Computed values

PET-OMat-S (machine-learned potential) predicts that HfPt5Pb2 [I4/mmm] has a formation energy of -0.28 eV per atom.